First-principles data

When Ru6Mn2NbTa3 (I4mm) is calculated with MACE-MPA-0 (machine-learned potential), the bulk elastic modulus is 213 GPa.